r2SCAN with hybrid band edges, after melting in r2SCAN run on Hf0.9Si0.1O2–germanium interface (remark: this method failed its lab check) finished: conduction band offset of the insulator with respect to the semiconductor = 2.87 eV, valence band offset of the semiconductor with respect to the insulator = 2.992 eV
HSE06 run on Pt_Ti substitutional defect at the Ti3SiC2(0001)//4H-SiC(0001) interface, 3.05×10¹⁴ per cm² (remark: the cell has a built-in field; an idealized interface; the same calculation in r2SCAN failed its lab check on Si and Ge) finished: n-type SBH = 0.68 eV, barrier height for hole injection from the contact = 2.45 eV